Computed values

harmonic transition-state theory on r2SCAN+rVV10//rev-vdW-DF2 predicts that the reaction Ru(CH2CHCHCH2)(PhEt)* → Ru(cyclo[C(CHCH3)CHCHCHCHCH])(CH2CHCHCH2)* + H* on Ru(0001) precovered with 7.5 O per nm² (1.59 nm² cell, PhEt: ethylbenzene) (remark: the same calculation in rev-vdW-DF2 missed its lab check on clean surfaces' barriers; an adsorbate's ring lies on the surface, and has nearly left its metal; an adsorbed state may be short-lived; may be too fast, as any rise to the separated fragments isn't counted) has a log10 of the forward rate constant in s⁻¹ at 200 °C of 10.1, a log10 of the forward rate constant in s⁻¹ at 300 °C of 10.6 and a log10 of the forward rate constant in s⁻¹ at 400 °C of 10.9.